Calculated properties

We ran HSE06 on r²SCAN geometries on a Ga atom (bonded to 4 O at 1.78 to 1.95 Å) in amorphous Ga$_{2}$O$_{3}$ (a-Ga$_{2}$O$_{3}$) (defect-free, melt-quenched sample 2) (remark: such values missed their lab check; a learned potential made the glass) and found that its quadrupole coupling C_Q of ⁷¹Ga is 25.1 MHz.